Calculated properties

compound; space group; system; method; remark; result
Co2CsS2; I4/mmm, #139; -; DFT (PBEsol); -; "density of states within about 0.2 eV of the Fermi level 0.782 states/eV per atom; spin polarisation near the Fermi level 41.27 %; largest spin moment on one atom 0.701 μB"
VTi2Si6; C222, #21; (001) facet, slab thickness = 12.9 Å; DFT (PBEsol); -; density of states within about 0.2 eV of the Fermi level 0.560 states/eV per atom
Al2ZnSc3; P4/mmm, #123; (110) facet, slab thickness = 4.6 Å; vdW-DF3-opt2; -; density of states within about 0.2 eV of the Fermi level 0.986 states/eV per atom
Al5Ru6Mo; Immm, #71; (001) facet, slab thickness = 12.7 Å; DFT (PBEsol); -; density of states within about 0.2 eV of the Fermi level 0.674 states/eV per atom
RhCaGeSi2; I4mm, #107; (100) facet, slab thickness = 6.2 Å; WC; doubtful; density of states within about 0.2 eV of the Fermi level 0.429 states/eV per atom
Cu4RuY5; P4/mmm, #123; (101) facet, slab thickness = 10.0 Å; DFT (r2SCAN); doubtful; density of states within about 0.2 eV of the Fermi level 0.736 states/eV per atom
RuW4Ta5; -; (110) slab, ~9 Å thick, outermost Ru replaced by Ni; HSEsol; -; density of states within about 0.2 eV of the Fermi level 0.604 states/eV per atom
RuCoYGe2; I-4m2, #119; -; PBEsol+SOC; -; density of states within about 0.2 eV of the Fermi level 0.440 states/eV per atom
Ti2Ga; Cmcm; (001) surface, 11.3 Å film; hybrid DFT (HSE06); -; density of states within about 0.2 eV of the Fermi level 0.788 states/eV per atom
CuNiZr2; P2_1/m, #11; (010) facet, slab thickness = 6.2 Å; DFT (r2SCAN); -; density of states within about 0.2 eV of the Fermi level 0.993 states/eV per atom
AgAu4Nb; P4/mmm, #123; (110) facet, slab thickness = 4.1 Å; DFT (LDA); doubtful; density of states within about 0.2 eV of the Fermi level 0.456 states/eV per atom
Y3PtAl3Ge2; P-62m; (10-10) surface, 18.0 Å film; DFT (PBEsol); -; density of states within about 0.2 eV of the Fermi level 0.356 states/eV per atom